DFT results

r²SCAN predicts that a Ga atom (bonded to 4 O at 1.81 to 1.90 Å) in a-Ga-Zn-O (cation ratio Ga:Zn = 1:2) (quenched sample no. 6, free of defects) (remark: such values missed their lab check; a learned potential made the glass) has a ⁷¹Ga quadrupole coupling C_Q (eQV_zz/h) of 16.7 MHz and an asymmetry parameter η of the electric field gradient tensor of 0.67.
rev-vdW-DF2 gives Ru(cyclo[CH2CHCHCHCHCH])(C6H6) adsorbed on Al/Ru-terminated RuAl(110) (remark: an adsorbate's ring lies on the surface, and has nearly left its metal) a d_min(Ru–Al), adsorbate Ru to surface Al of 2.50 Å, a nearest-neighbour distance from adsorbate Ru to surface Ru of 2.63 Å, a d_min(C–Ru), adsorbate C to surface Ru of 2.16 Å, a d_min(C–Al), adsorbate C to surface Al of 2.13 Å, a d_max(Ru-C) within the adsorbate of 2.38 Å and a Ru–H bond length in the adsorbate of 1.94 Å.
PBEsol ΔSCF on r²SCAN geometries gives an O atom (bonded to 2 Hf at 1.96 to 1.98 Å with an angle of 107°; 2.3 Å from the defect's centre; 3.4 Å into the monoclinic HfO2(001) from the electrode's outer plane) at an O vacancy (2.1 Å into the monoclinic HfO2(001) from the electrode's outer plane) in a stack of m-HfO2(001) between two TaC(001) contacts (remark: atoms' shifts narrowly missed their lab check; one small model of the interface; the stack has a lower, rebuilt form; atoms move off their sites) an O 1s binding energy shift with respect to the same atom without the defect of -0.67 eV, an O 1s chemical shift due to initial-state effects, relative to the same atom in the defect-free system of -0.50 eV and a screening part of the defect-induced O 1s core-level shift (same atom, with vs. without the defect) of -0.17 eV.
GGA-PBEsol predicts that GaN with dual cation substitution by Zn (8.33%) and Zr (8.33%) in the layered-hexagonal (h-BN-type) phase, layers held planar (epitaxially strained to the (0001) plane of the wurtzite phase at -2% biaxial strain, single Ga40Zn4Zr4N48 SQS) (remark: not checked against measurements) has a cell parameter a of 3.162 Å and a cell length c of 5.295 Å.
RPBE//r²SCAN+rVV10 gives the reaction SiH2Br2(g) → SiH2Br* + Br* (dissociative adsorption; SiH2Br goes to the Ge rest atom and Br to the Ge adatom) at an adatom and the nearest rest atom (bare Ge and bare Ge) on clean Ge(111)-2×2 adatom surface (1.66 nm² supercell) (remark: r2SCAN+rVV10 missed its lab check on barriers) a transition-state energy relative to the adsorbed state of 0.25 eV, a saddle-point energy relative to the separated reactants of 0.50 eV, a reverse activation energy of 1.00 eV and an overall energy barrier (largest rise from any state to a later one) of 0.50 eV.
r²SCAN+rVV10 predicts that Sc/P-substituted TiO2 with the α-PbO2 crystal structure (1 Ti-site Sc and 1 Ti-site P per 16 f.u.) (energetically preferred among sampled configurations, mechanically free, P1 structure) (remark: not checked against measurements; the α-PbO2-type cell's phonons weren't tested) has an average bond length dav of Ti of 1.931 Å, a Ti effective coordination number of 5.3, an average bond length dav of Sc of 2.101 Å, a Sc effective coordination number of 5.8, an average bond length dav of P of 1.563 Å and a P effective coordination number of 4.
RPBE//r²SCAN+rVV10 gives the reaction CH3* + H* → CH4(g) (recombinative desorption) at two top atoms that face each other across a trough (In-CH3 and P-H) on otherwise uncovered (110) surface of InP (1.47 nm² supercell) (remark: not checked against measurements) a reaction energy with products at infinite separation of -0.88 eV, a reaction energy to the adsorbed products, before desorption of -0.75 eV and a desorption energy E_des (gaseous product) of -0.12 eV.
HSE gives the (Y_Zr + La_Hf) complex in ordered Hf0.5Zr0.5O2 [Pc, monoclinic] (chemically ordered alloy, most stable configuration at every charge state) (remark: the pair may not be bound; not checked against measurements) a min eig(Pij), elastic dipole tensor, q = -2, EF − E_VBM = 0 (positive for expansion) of 22.0 eV, an intermediate principal value of the elastic dipole tensor (positive = expansive) for charge state -2, Fermi level at the VBM of 28.9 eV and an elastic dipole tensor, max. principal value (q = -2, EF at VBM, > 0 for expansion) of 39.1 eV.
LAK on r²SCAN geometries gives an O atom (bonded to 2 In and 1 Ga; 2.85 Å from the defect) at an O vacancy holding one H (charge +1; as H on metal; the missing O was bonded to 1 In, 1 Ga and 2 Zn; nearest metals Ga at 1.9 Å, Zn at 2.3 Å, In at 2.5 Å, Zn at 2.6 Å and Ga at 3.2 Å) in amorphous In-Ga-Zn oxide (In:Ga:Zn = 3:2:1) (remark: such values missed their lab check; a learned potential made the glass; includes a lasting rearrangement of the glass) a ¹⁷O NMR quadrupolar coupling parameter C_Q of 4.87 MHz.
ωB97M-V//ωB97X-D3(BJ) predicts that the gas-phase dissociative ionization e⁻ + Si(NMe2)3(OH) → Si(NMe2)2(OH) + NMe2⁺ (rearranged) + 2 e⁻ (remark: not checked against measurements) has a thermochemical threshold Eth(0 K) of 10.11 eV.
r²SCAN+rVV10//rev-vdW-DF2 predicts that the reaction HCOOH* → CHOH* + O* on Ir(111) precovered with 3.1 acac per nm² (1.61 nm² cell, acac: acetylacetonate) (remark: the same calculation in rev-vdW-DF2 missed its lab check on clean surfaces' barriers; the layer has a lower arrangement that the search missed; counts from the reactant's rearranged layer; the top may be too high, as its layer is in a higher form than the reactant's; the search may have missed a lower arrangement of the layer; it binds differently on the clean surface; the clean surface's cell may differ in width) has a change in transition-state energy from the clean surface, with both energies relative to the gas of 0.84 eV.
LAK + defect scattering theory gives the (V_Al + N_i) complex in titanium trialuminide [I4/mmm, tetragonal] (vacant Al 2b site, D0_22 (TiAl3-type) lattice) (remark: not checked against measurements) a Tr(Δρ0)/(3c) (c → 0) of 16.0 μΩ cm per at.%.
HSE predicts that the (Hf_Al + Ca_Al) complex in alpha-aluminum(III) oxide (lowest formation energy configuration for each q) (remark: the supercell may bias an open shell's anisotropy; not checked against measurements) has an ε(0/-1) − E_VBM at ΔV/V = -1.5% (hydrostatic) of 7.212 eV, an ε(0/-1) − E_VBM at ΔV/V = +1.5% (hydrostatic) of 7.105 eV, a CTL (0/-1) referenced to the valence band edge, -2% in-plane biaxial strain on (001) of 7.303 eV, a CTL (0/-1) referenced to the valence band edge, +2% in-plane biaxial strain on (001) of 6.782 eV, a Fermi level above EV at which the stable charge state changes between 0 and -1, for the lowest-energy defect orientation at -1% strain under uniaxial stress along [100] of 7.181 eV and a Fermi level above EV at which the stable charge state changes between 0 and -1, for the lowest-energy defect orientation at +1% strain under uniaxial stress along [100] of 7.091 eV.
r²SCAN with HSE06 band edges gives the Bi_S defect in zincblende cadmium monosulfide (remark: this method missed its lab check on levels) a zero-phonon transition energy for hole capture by the q = -1 defect of 1.58 eV, a relaxation energy for hole capture in charge state -1 of 0.33 eV, a ⟨ħω⟩ (h⁺ capture, initial q = -1) of 21 meV, a HR factor S, lower limit (h⁺ capture, charge state -1) of 15.4, a crossing-point barrier for nonradiative multiphonon hole capture by the center in charge state -1 of 1.19 eV and an emission FWHM at 300 K for hole capture in charge state -1 of 0.32 eV.
PBEsol ΔSCF on r²SCAN+rVV10 geometries predicts that a C atom (in C14H17Ru; bonded to H, 2 C and Ru; one of 5 alike) of the adsorbed product of the step Ru(EtCp)2 → C14H17Ru* + H* (Ru(EtCp)2 dissociates at a C-H bond of an ethyl's CH3) on bare Ru(0001) (coverage 0.99 per nm²) (remark: not checked against measurements; the product may have lower forms; the hole is probably overscreened in this small cell; a charge-transfer final state, so the main line may lie higher) has a core-level C 1s binding-energy shift (relative to C bonded to H, 2 C and Ru in gaseous Ru(EtCp)2, the lower in binding energy of 2 such, after adding the adsorbate-free surface's work function) of 0.62 eV.
r²SCAN + transition-state theory with a kT/h prefactor gives a Si dangling bond (backed by three Si, a centre of the Pb family) near the interface of SiO2 on Si(001) (0.9 Å into the Si from interface 1, total charge 0, reaction: Si-H + H2O → Si-OH + H2) (remark: one path at one site in one model; the reactants have a lower arrangement; not checked against measurements) an order of magnitude, log10(k/s⁻¹), of the forward rate with zero-point vibrational energy correction at 125 °C of -1.6 and an order of magnitude, log10(k/s⁻¹), of the forward rate with zero-point vibrational energy correction at 400 °C of 4.5.
one-shot HSE06 on r²SCAN+rVV10 orbitals and geometries predicts that the 5-cation-layer unsupported (011) slab of polar Pmn2_1 HfO2 (indexed on a 3.4 × 5.1 × 3.8 Å cell, with 2 × (O replaced by 2 F) on each face per 43 Å² cell, faces named by its polarization as cut) (remark: not checked against measurements) has a parent-crystal ΔE vs. bulk monoclinic (P21/c) of 136.2 meV per cation.
rev-vdW-DF2 gives AlI3 adsorbed on Al-terminated γ-TiAl(110) precovered with 8.8 CH3 per nm² (supercell area of 1.37 nm²) (remark: the surface itself rearranges; an adsorbed state may be short-lived; it may split as it lands; the layer has a lower arrangement that the search missed; the search may have missed a lower arrangement of the layer; may include a further rebuilding of the surface; the layer is metastable) a nearest-neighbour distance from adsorbate Al to surface Al of 2.66 Å, a d_min(I–Al), adsorbate I to surface Al of 2.85 Å and a d_max(Al-I) within the adsorbate of 2.69 Å.
PBE0-D3(BJ) on r²SCAN+rVV10 geometries gives the reaction Si-O + HCl → Si-Cl + H-O of one molecule with one Si-O bond in bond-switch-generated a-SiO2 of normal density (attack on Si bonded to 4 O, cleaving one 1.63 Å bond to O that bridges 2 Si at 130°, site chosen for low product energy) (remark: the same calculation in r2SCAN+rVV10 missed its lab check on reaction energies; the glass is a bond-switching model) an energy of reaction from the separated gas molecule and glass, negative when energetically favored of -0.20 eV.
RPBE//r²SCAN+rVV10 predicts that the reaction Sc(N2H4)* + 3 F* → Sc vacancy + ScF3(N2H4)(g) at a top Sc atom (originally bonded to 5 F) on 5-fold site on the ScF3(100) surface (1.62 nm² supercell) (remark: not checked against measurements; includes a rearrangement of the surface; the vacancy's form may be peculiar to r2SCAN+rVV10) has an energy required for desorption of the etch product of 4.55 eV.
r²SCAN gives Si (Fd-3m) doped with 0.463 at.% substitutional N (2.3×10²⁰ cm⁻³) (without spin-orbit coupling, r2SCAN cell size and shape kept as before doping, periodically spaced neutral dopants, local point group 3m) (remark: not checked against measurements; another form is close in energy, and other methods may prefer it) a projection of the CBM state onto N of 1.3 % and a minority-spin CBM minus majority-spin CBM of -0.045 eV.
rev-vdW-DF2 predicts that solid Cr(C10H10)(CO)3 (C10H10 has SMILES CC1=Cc2ccccc2C1) (molecular lattice, space group P212121, primitive-cell Z = 4) has a Cr-C bond length (avg.) of 2.100 Å, a min. intermol. O-H dist. of 2.39 Å, a min. intermol. C-H dist. of 2.67 Å, a smallest intermolecular H–H separation of 2.26 Å and a min. intermol. Cr-O dist. of 4.35 Å.
DD-r²SCAN gives the (V_In + F_O) complex in c-diindium trioxide (indium site having 6 oxygen neighbours, mean distance 2.19 Å, excess of spin-up over spin-down worth 1 μB at charge -1 and 0 μB at charge -2) (remark: one charge is never the lowest (negative U); such values missed their lab check) a vertical photoionization energy for electron emission from charge state -2 of 2.44 eV.
RPBE on rescaled r²SCAN geometries gives F trapped at a vacancy of N in MoN [Pnma] (F next to 6 Mo and 2 N, including the vacancy's formation, F taken from HF with release of H2, removed N referred to the pure element) (remark: not checked against measurements; the defect's cell may have distorted, which slightly raises its energy) a solution energy E_sol excluding zero-point energy of 2.90 eV and a ZPE-corrected solution energy (ZPE from r2SCAN) of 2.84 eV.
r²SCAN ΔSCF on r²SCAN+rVV10 geometries gives a surface Rh atom (bonded to 9 Rh, and to Cl of the adsorbate; 0.1 Å above the adsorbate-free surface's top heavy atom; one of 2 alike) beside intact adsorbed SiMeCl3 on bare Rh(111) surface (at a coverage of 1.01/nm²) (remark: its lab check passed, but had no case like this; at best metastable, as a reacted form is lower) a Rh 3d5/2 binding energy (referenced to the Fermi level, calibrated to one measured line) of 306.83 eV, a binding energy offset of the rhodium 3d5/2 photoemission peak from the substrate's own peak of -0.39 eV, a Rh 3d5/2 initial-state shift vs. the substrate line of -0.44 eV and a final-state relaxation term in BE(Rh 3d5/2) − BE(substrate Rh 3d5/2) of 0.05 eV.
r²SCAN on r²SCAN+rVV10 geometries gives a free-standing (211) film of 5 cation layers cut from antipolar orthorhombic (Pbca) ZrO2 (indexed on a 10.1 × 5.3 × 5.1 Å cell, with 3 HF taken up on each face per 91 Å² cell) (remark: not checked against measurements; sensitive to the arrangement of H) an abs(E_vac(top face) − E_vac(bottom face)) of 0.00 eV.
r²SCAN+rVV10 gives the etch step (*N)2(*NH)Hf(NH2) + HCl(g) → (*N)2(*NH)HfCl + NH3(g) (HCl replacing NH2; Hf in place of the reacting Si atom; the site also has a dative bond to *NH) on (0001) face of beta-Si3N4 carrying 6.0 NH2 and 6.0 NH groups per square nanometer (cell area 1.50 nm²) (remark: this method missed its lab check on barriers; a barrierless path may exist; a higher saddle may lie on the way; the saddle covers only a later part of the step; the saddle may be that of another motion) an activation energy Ea referenced to the path's starting point of 0.37 eV, a relative TS energy (separated reactants = 0) of -1.61 eV and an overall barrier height (greatest energy of any state above any preceding one, desorption steps included) of 0.53 eV.
rev-vdW-DF2 gives the reaction MoCp2Cl2* → Mo(cyclo[CCHCHCHCH])CpCl2* + H* on Mo(110) precovered with 14.3 Al per nm² (supercell area of 1.75 nm²) a length of the breaking C-H bond in the transition state of 1.33 Å, a TS imaginary mode frequency with a frozen slab (absolute value) of 310 cm-1, a net Bader charge of the adsorbate at the transition state of -1.70 e and a zero-point energy correction to the forward activation energy of -0.17 eV.
RPBE gives a single adsorbed nickel atom on (111)-oriented copper strained 3% in biaxial tension (remark: not checked against measurements) an activation energy for adatom hopping along the easiest direction of 0.045 eV.
r²SCAN on PBEsol geometries predicts that Cu on Zr's site at the prismatic ⟨a⟩ edge dislocation in Zr [P63/mmc] (Burgers vector 1/3⟨11-20⟩, line along [0001], glide plane (1-100), one defect per 10.2 Å of line) (remark: this method missed its lab check in other metals) has a defect–dislocation interaction energy, with attraction counted as positive of 1.09 eV.
LAK on r²SCAN geometries gives an O atom (bonded to 1 In, 2 Ga and 1 Zn; 2.77 Å from the defect) at interstitial H (charge -1; as H on metal; nearest metals Zn at 1.6 Å, In at 2.0 Å, In at 2.7 Å, Ga at 3.1 Å and In at 3.4 Å) in amorphous In-Ga-Zn oxide (In:Ga:Zn = 3:1:1) (remark: such values missed their lab check; a learned potential made the glass; usually not the lowest form at this charge) a ¹⁷O NMR quadrupolar coupling parameter C_Q of 2.83 MHz.
GGA-PBEsol predicts that randomly placed interstitial C atoms in CoAl [Pm-3m] (2.8 per 100 lattice sites, begun with parallel moments) has an average local moment magnitude of 0.08 μ_B and a largest absolute magnetic moment on any atom of 0.69 μ_B.